Computed values

NiCuAl (#74) (under an applied pressure of 3 GPa) was studied in HSE06 (remark: doubtful: the k-mesh, or the interpolation on it, may be too coarse), where its electronic DOS in a window of about ±0.2 eV centered on the Fermi energy equals 0.376 states/eV per atom. BaCu₂FeS₄ (#121) was studied in r2SCAN, where its electronic DOS in a window of about ±0.2 eV centered on the Fermi energy equals 0.374 states/eV per atom, its spin polarization near EF equals 78.58 % and its maximum local spin moment equals 3.579 Bohr magnetons. Within r2SCAN, Re₃Ru (#44) (-1.2% uniaxial strain parallel to [001]) is found to have an electronic DOS in a window of about ±0.2 eV centered on the Fermi energy of 0.684 states/eV per atom, a mean carrier speed at the Fermi energy of 5.182 10⁵ m/s, a strain energy per atom of 3.418 meV per atom and a uniaxial tensile stress (negative in compression) of -6.286 GPa. Within r2SCAN, Mo₂WNi₃AlGe₂ (#6) is found to have an electronic DOS in a window of about ±0.2 eV centered on the Fermi energy of 0.805 states/eV per atom. In₂STe₂ (#166) was studied in r²SCAN+rVV10, where its electronic DOS in a window of about ±0.2 eV centered on the Fermi energy equals 0.230 states/eV per atom. Within SG4, Co2TaSi2 (I4/mmm) (+2.4% biaxial strain in the (100) plane, other dimensions held) is found to have an electronic DOS in a window of about ±0.2 eV centered on the Fermi energy of 0.504 states/eV per atom, a strain energy per atom of 22.22 meV per atom and a direction-averaged in-plane stress σip (positive for tension) of 11.47 GPa. Within HSE06, Ca₂Au₄GaGe₃ (#115) (under an applied pressure of 4 GPa) (remark: doubtful: the average over energy may be far from the value at the Fermi level itself, and can even change the other way) is found to have an electronic DOS in a window of about ±0.2 eV centered on the Fermi energy of 0.300 states/eV per atom. Within AM05, Sc₄RuCo (#97) is found to have an electronic DOS in a window of about ±0.2 eV centered on the Fermi energy of 1.066 states/eV per atom. TaSe₂ (#160) (under an applied pressure of 6 GPa) was studied in HSE12s, where its electronic DOS in a window of about ±0.2 eV centered on the Fermi energy equals 0.625 states/eV per atom and its mean carrier speed at the Fermi energy equals 3.474 10⁵ m/s. Hf3Ti3GeSi2 (P-62m) was studied in HSE06, where its electronic DOS in a window of about ±0.2 eV centered on the Fermi energy equals 0.364 states/eV per atom, its Voigt–Reuss–Hill shear modulus equals 98.63 GPa, its E_VRH equals 243.5 GPa, its elastic tensor component C11 equals 289.3 GPa, its elastic tensor component C12 equals 76.64 GPa and its elastic tensor component C13 equals 110.7 GPa. Within WC, ScMnPt2 (P4/mmm) (-1.2% biaxial strain in the (001) plane) is found to have an electronic DOS in a window of about ±0.2 eV centered on the Fermi energy of 0.427 states/eV per atom, a mean carrier speed at the Fermi energy of 4.234 10⁵ m/s, a spin polarization near EF of -80.47 %, a maximum local spin moment of 3.434 Bohr magnetons, a magnetocrystalline anisotropy energy E_MCA (positive favors an easy axis) of 0.445 meV per atom and a magnetocrystalline anisotropy energy density (positive for an easy axis) of 4.665 MJ/m³. Ba2AlO4 (I4/mmm) (on the lattice of Ba2InO4) was studied in r²SCAN+D4, where its electronic DOS in a window of about ±0.2 eV centered on the Fermi energy equals 0.931 states/eV per atom. Within LDA, NbSnPtS₆ (#156) (+3.38% shear, axes [11̄00] and [112̄0]) is found to have an electronic DOS in a window of about ±0.2 eV centered on the Fermi energy of 0.269 states/eV per atom. Within OFR2, La₂Pt₂Pd₄B (#139) is found to have an electronic DOS in a window of about ±0.2 eV centered on the Fermi energy of 0.436 states/eV per atom. Nb₂NiPt (#10) ((001) plane strained biaxially by +1.5%, remaining dimensions unchanged) was studied in PBEsol, where its electronic DOS in a window of about ±0.2 eV centered on the Fermi energy equals 0.987 states/eV per atom, its strain energy per atom equals 9.959 meV per atom and its direction-averaged in-plane stress σip (positive for tension) equals 7.362 GPa. Within PBEsol, CoIn₈ (#189) (biaxial ε∥ = -1.5%, (0001) plane) is found to have an electronic DOS in a window of about ±0.2 eV centered on the Fermi energy of 0.453 states/eV per atom and a direction-averaged in-plane stress σip (positive for tension) of -0.832 GPa. Within r2SCAN, Mo4Ru3Co (I4/mmm) is found to have an electronic DOS in a window of about ±0.2 eV centered on the Fermi energy of 0.964 states/eV per atom. Within MGGAC, Ta₃Ag (#65) (under an applied pressure of 8 GPa) is found to have an electronic DOS in a window of about ±0.2 eV centered on the Fermi energy of 0.754 states/eV per atom and a mean carrier speed at the Fermi energy of 4.205 10⁵ m/s. Within PBEsol, A15 Mo₃Al (#223) (-1% uniaxial strain parallel to [111]) is found to have an electronic DOS in a window of about ±0.2 eV centered on the Fermi energy of 0.430 states/eV per atom, a strain energy per atom of 1.431 meV per atom and a uniaxial tensile stress (negative in compression) of -2.936 GPa. Within PBEsol+SOC, Ta₅Mn₄Co (#123) is found to have an electronic DOS in a window of about ±0.2 eV centered on the Fermi energy of 0.446 states/eV per atom, a maximum local spin moment of 1.175 Bohr magnetons and a largest magnitude of the atomic orbital moment μL of 0.092 Bohr magnetons. Cu₆SbSn (#187) was studied in r2SCAN, where its electronic DOS in a window of about ±0.2 eV centered on the Fermi energy equals 0.229 states/eV per atom. Mg6MnAs2 (P-62m) was studied in PBEsol, where its electronic DOS in a window of about ±0.2 eV centered on the Fermi energy equals 0.601 states/eV per atom, its spin polarization near EF equals -50.04 %, its maximum local spin moment equals 3.399 Bohr magnetons, its magnetocrystalline anisotropy energy E_MCA (positive favors an easy axis) equals 0.003 meV per atom, its magnetocrystalline anisotropy energy density (positive for an easy axis) equals 0.026 MJ/m³ and its orbital moment m_orb of the most strongly magnetic element equals 0.033 Bohr magnetons. IrAgZnGa (#216) (same cell size and shape as IrRhZnGa) was studied in SCAN+rVV10, where its electronic DOS in a window of about ±0.2 eV centered on the Fermi energy equals 0.319 states/eV per atom and its mean carrier speed at the Fermi energy equals 9.300 10⁵ m/s. Within r2SCAN, MnGaAl3 (Imma) (spins alternating (110) planes) is found to have an electronic DOS in a window of about ±0.2 eV centered on the Fermi energy of 0.278 states/eV per atom, a maximum local spin moment of 2.040 Bohr magnetons and an energy referenced to the solution from a ferromagnetic initial guess of 52.30 meV per Mn atom.